non-crystalline InGaZnO4, In atom (bonded to 6 O; 2.93 Å from the defect) at interstitial H (charge +1; as a hydroxyl; nearest metals Ga at 2.3 Å, Zn at 2.6 Å, In at 2.8 Å, In at 2.9 Å and In at 3.0 Å) / r2SCAN (remark: such values missed their lab check, which had only other elements; a learned potential made the glass; includes a lasting rearrangement of the glass) / C_Q (e²qQ/h) of ¹¹⁵In -144 MHz / EFG asymmetry parameter η 0.76
amorphous oxide with a metal composition of In:Ga:Zn = 4:2:3, In atom (bonded to 6 O at 2.16 to 2.25 Å), defect-free, quenched sample 6 / HSE06 on r2SCAN geometries (remark: such values missed their lab check, which had only other elements; a learned potential made the glass) / C_Q (e²qQ/h) of ¹¹⁵In -150 MHz
In-Zn-O in the amorphous phase (In:Zn at. ratio 2:1), In atom (bonded to 5 O at 2.12 to 2.20 Å), defect-free, quenched sample 1 / r2SCAN (remark: such values missed their lab check, which had only other elements; a learned potential made the glass) / C_Q (e²qQ/h) of ¹¹⁵In 232 MHz / EFG asymmetry parameter η 0.83
amorphous In-Ga-Zn oxide (In:Ga:Zn = 1:3:2), In atom (bonded to 4 O at 2.01 to 2.08 Å), defect-free, quenched sample 7 / r2SCAN with semicore states (remark: such values missed their lab check, which had only other elements; a learned potential made the glass) / C_Q (e²qQ/h) of ¹¹⁵In -229 MHz
amorphous oxide with a metal composition of In:Ga:Zn = 5:1:3, In atom (bonded to 6 O; 3.20 Å from the defect) at an O vacancy holding one H (charge +1; as H on metal; the missing O was bonded to 2 In, 1 Ga and 1 Zn; nearest metals Ga at 2.0 Å, In at 2.3 Å, In at 2.5 Å, Zn at 2.5 Å and In at 3.4 Å) / HSE06 on r2SCAN geometries (remark: such values missed their lab check, which had only other elements; a learned potential made the glass; the sign means little, as η is near 1) / C_Q (e²qQ/h) of ¹¹⁵In -95 MHz
In-Zn-O in the amorphous phase (In:Zn at. ratio 1:2), In atom (bonded to 6 O; 2.72 Å from the defect) at interstitial H (charge +1; as a hydroxyl; nearest metals Zn at 2.5 Å, Zn at 2.5 Å, In at 2.7 Å, In at 2.9 Å and Zn at 3.1 Å) / LAK on r2SCAN geometries (remark: such values missed their lab check, which had only other elements; a learned potential made the glass; includes a lasting rearrangement of the glass) / C_Q (e²qQ/h) of ¹¹⁵In -172 MHz
amorphous oxide with a metal composition of In:Ga:Zn = 2:3:1, In atom (bonded to 6 O; 2.60 Å from the defect) at interstitial H (charge -1; as a hydroxyl; nearest metals Ga at 2.4 Å, In at 2.6 Å, Ga at 2.6 Å, In at 3.0 Å and Zn at 3.1 Å) / LAK on r2SCAN geometries (remark: such values missed their lab check, which had only other elements; a learned potential made the glass; metals trap two of the electrons, and in HSE06 such forms are almost never as stable as charge +1; the sign means little, as η is near 1) / C_Q (e²qQ/h) of ¹¹⁵In -108 MHz
amorphous oxide with a metal composition of In:Ga:Zn = 2:1:1, In atom (bonded to 6 O; to 5 O without the defect; 3.33 Å from the defect) at an O vacancy holding one H (charge -1; as H on metal; the missing O was bonded to 1 Ga and 2 Zn; nearest metals Zn at 1.6 Å, Ga at 1.6 Å, Zn at 2.2 Å, Zn at 2.6 Å and In at 3.3 Å) / HSE06 on r2SCAN geometries (remark: such values missed their lab check, which had only other elements; a learned potential made the glass; the structure isn't a minimum in HSE06; it may ionize in a larger cell; metals trap two of the electrons, and in HSE06 such forms are almost never as stable as charge +1; the sign means little, as η is near 1) / C_Q (e²qQ/h) of ¹¹⁵In -178 MHz